[rev-vdW-DF2] H2 on Si-precovered (8.9 nm⁻²), Si-terminated Mo3Si(110), 1.35 nm² of surface per periodic cell: d(H–H) in the adsorbate = 0.75 angstrom